We ran HSE on Mn<sub>2</sub>Zr<sub>2</sub>CSn<sub>2</sub> in I4/mmm, No. 139 (with the lattice vectors of Mn<sub>2</sub>Zr<sub>2</sub>CGe<sub>2</sub>) (remark: doubtful: the run may have ended in a false, metastable or unconverged electronic or spin state) and found that its density of states within about 0.2 eV of the Fermi level is 0.368 states/eV per atom, its spin polarisation near the Fermi level is 3.94 % and its largest spin moment on one atom is 1.874 μB.
When L12 TiPt<sub>3</sub> ([001] axis strained uniaxially by -0.5%) is calculated with r²SCAN (remark: doubtful), the density of states within about 0.2 eV of the Fermi level is 0.385 states/eV per atom.
When monoclinic La2OIBr in C2/m, #12 is calculated with vdW-DF2, the density of states within about 0.2 eV of the Fermi level is 0.942 states/eV per atom.
When Hf<sub>6</sub>ScGaN in P3m1, No. 156 is calculated with HSE, the density of states within about 0.2 eV of the Fermi level is 0.587 states/eV per atom.
When CoNi<sub>2</sub>Ga in P4/mmm, No. 123 (-3% (001) biaxial strain, out-of-plane dimension fixed) is calculated with r²SCAN, the density of states within about 0.2 eV of the Fermi level is 0.535 states/eV per atom, the mean Fermi velocity is 3.060 10⁵ m/s, the spin polarisation near the Fermi level is -62.82 %, the largest spin moment on one atom is 1.721 μB, the energy relative to the unstrained cell is 27.85 meV/atom and the mean in-plane stress, positive in tension is -14.25 GPa.
We ran GGA-PBEsol on Ba4Se3 in C2/m (on the lattice of Sr4Se3) and found that its density of states within about 0.2 eV of the Fermi level is 0.625 states/eV per atom, its shear modulus (Hill average) is 7.63 GPa, its Young's modulus (Hill average) is 21.60 GPa, its Poisson's ratio (Hill average) is 0.415, its longitudinal speed of sound in a polycrystal is 3.077 km/s and its transverse speed of sound in a polycrystal is 1.170 km/s.
When RuCo in Pmma (on the lattice of RuIr) is calculated with r²SCAN, the density of states within about 0.2 eV of the Fermi level is 1.266 states/eV per atom, the mean Fermi velocity is 2.740 10⁵ m/s, the spin polarisation near the Fermi level is -12.58 % and the largest spin moment on one atom is 1.961 μB.
When Ti6IrCu in I4/mmm is calculated with LAK, the density of states within about 0.2 eV of the Fermi level is 0.869 states/eV per atom.
We ran HSE on Ti4CoCu3 in I4mm (-1.6% biaxial strain in the (001) plane) and found that its density of states within about 0.2 eV of the Fermi level is 0.493 states/eV per atom, its energy relative to the unstrained cell is 2.807 meV/atom and its mean in-plane stress, positive in tension is -2.099 GPa.
When Co<sub>5</sub>Ga<sub>3</sub> in Cmmm, No. 65 is calculated with r²SCAN, the density of states within about 0.2 eV of the Fermi level is 0.389 states/eV per atom, the spin polarisation near the Fermi level is -4.09 % and the largest spin moment on one atom is 2.157 μB.
We ran GGA-PBEsol on Ti<sub>2</sub>Pt<sub>3</sub> in Cmcm, No. 63 ([001] axis strained uniaxially by +0.8%) and found that its density of states within about 0.2 eV of the Fermi level is 0.642 states/eV per atom, its energy relative to the unstrained cell is 0.679 meV/atom and its uniaxial stress, positive in tension is 2.030 GPa.
When 1T-Nb<sub>2</sub>CS<sub>2</sub> in P-3m1, No. 164 (pressurized to 0.5 GPa) is calculated with HSE06+D3(BJ), the density of states within about 0.2 eV of the Fermi level is 0.233 states/eV per atom.
When IrCo<sub>2</sub> in Fd-3m, No. 227 is calculated with GGA-PBEsol, the density of states within about 0.2 eV of the Fermi level is 1.466 states/eV per atom, the spin polarisation near the Fermi level is -52.18 %, the shear modulus (Hill average) is 94.80 GPa, the Young's modulus (Hill average) is 254.9 GPa, the elastic constant C11 is 391.7 GPa and the elastic constant C12 is 213.2 GPa.
We ran DFT-LDA on YFeI in P-3m1, No. 164 and found that its density of states within about 0.2 eV of the Fermi level is 0.564 states/eV per atom, its spin polarisation near the Fermi level is 25.69 % and its largest spin moment on one atom is 1.228 μB.
When NbNi<sub>2</sub> in Fd-3m, No. 227 (-1.6% (001) biaxial strain) is calculated with WC, the density of states within about 0.2 eV of the Fermi level is 1.652 states/eV per atom.
When GdNi2P2 in I4/mmm (+1.6% uniaxial strain along [100]) is calculated with r²SCAN, the density of states within about 0.2 eV of the Fermi level is 0.313 states/eV per atom, the spin polarisation near the Fermi level is 1.04 % and the largest spin moment on one atom is 6.781 μB.